Computed values

monoclinic sodium hydrogen selenide (P2_1/m) by r2SCAN => r2SCAN electronic dielectric constant 3.58